DFT (r2SCAN) gives Cu$_6$Se$_2$S (C2/m) a mean Bader basin volume (Cu) of 13.4 Å³, a mean Bader basin volume (Se) of 27.3 Å³ and a mean Bader basin volume (S) of 20.4 Å³.